tetragonal MnMoO6Ta [P42nm] was studied in r²SCAN+U, where its root-mean-square displacement of Mn along one axis at 298 K equals 0.077 angstrom, its root-mean-square displacement of Ta along one axis at 298 K equals 0.069 angstrom, its root-mean-square displacement of Mo along one axis at 298 K equals 0.063 angstrom and its root-mean-square displacement of O along one axis at 298 K equals 0.078 angstrom.

monoclinic CaP2S6 [C2/c] was studied in r²SCAN, where its root-mean-square displacement of Ca along one axis at 298 K equals 0.164 angstrom, its root-mean-square displacement of P along one axis at 298 K equals 0.119 angstrom and its root-mean-square displacement of S along one axis at 298 K equals 0.145 angstrom.

rhombohedral In6O12Re [R-3] was studied in r²SCAN, where its root-mean-square displacement of In along one axis at 298 K equals 0.080 angstrom, its root-mean-square displacement of Re along one axis at 298 K equals 0.058 angstrom and its root-mean-square displacement of O along one axis at 298 K equals 0.094 angstrom.

monoclinic LaO6RuSr2 [P21/c] was studied in r²SCAN, where its root-mean-square displacement of Sr along one axis at 298 K equals 0.094 angstrom, its root-mean-square displacement of La along one axis at 298 K equals 0.076 angstrom, its root-mean-square displacement of Ru along one axis at 298 K equals 0.059 angstrom and its root-mean-square displacement of O along one axis at 298 K equals 0.099 angstrom.

rhombohedral ordered Zr0.75Ti0.25N [R-3m] was studied in r²SCAN, where its root-mean-square displacement of Zr along one axis at 298 K equals 0.054 angstrom, its root-mean-square displacement of Ti along one axis at 298 K equals 0.067 angstrom and its root-mean-square displacement of N along one axis at 298 K equals 0.061 angstrom.

cubic MgO4Sc2 [Fd-3m] was studied in r²SCAN, where its root-mean-square displacement of Mg along one axis at 298 K equals 0.071 angstrom, its root-mean-square displacement of Sc along one axis at 298 K equals 0.065 angstrom and its root-mean-square displacement of O along one axis at 298 K equals 0.069 angstrom.

orthorhombic InPd2 [Pnma] was studied in r²SCAN, where its root-mean-square displacement of Pd along one axis at 298 K equals 0.091 angstrom and its root-mean-square displacement of In along one axis at 298 K equals 0.087 angstrom.

cubic Ba4MnO12Sn3 [Im-3m] was studied in r²SCAN+U, where its root-mean-square displacement of Ba along one axis at 298 K equals 0.070 angstrom, its root-mean-square displacement of Mn along one axis at 298 K equals 0.056 angstrom, its root-mean-square displacement of Sn along one axis at 298 K equals 0.050 angstrom and its root-mean-square displacement of O along one axis at 298 K equals 0.083 angstrom.

Within r²SCAN+rVV10, tetragonal CdSnTe4Tl2 [I-42m] is found to have a root-mean-square displacement of Tl along one axis at 298 K of 0.203 angstrom, a root-mean-square displacement of Cd along one axis at 298 K of 0.160 angstrom, a root-mean-square displacement of Sn along one axis at 298 K of 0.131 angstrom and a root-mean-square displacement of Te along one axis at 298 K of 0.137 angstrom.

Within r²SCAN, MgRuO4 [P21/c] is found to have a root-mean-square displacement of Mg along one axis at 298 K of 0.076 angstrom, a root-mean-square displacement of Ru along one axis at 298 K of 0.066 angstrom and a root-mean-square displacement of O along one axis at 298 K of 0.076 angstrom.

CaMnP2O7 [P-1] was studied in r²SCAN+U, where its root-mean-square displacement of Ca along one axis at 298 K equals 0.099 angstrom, its root-mean-square displacement of Mn along one axis at 298 K equals 0.086 angstrom, its root-mean-square displacement of P along one axis at 298 K equals 0.073 angstrom and its root-mean-square displacement of O along one axis at 298 K equals 0.097 angstrom.

trigonal palladium(II) metaarsenate [P-31m] was studied in r²SCAN, where its root-mean-square displacement of Pd along one axis at 298 K equals 0.063 angstrom, its root-mean-square displacement of As along one axis at 298 K equals 0.055 angstrom and its root-mean-square displacement of O along one axis at 298 K equals 0.069 angstrom.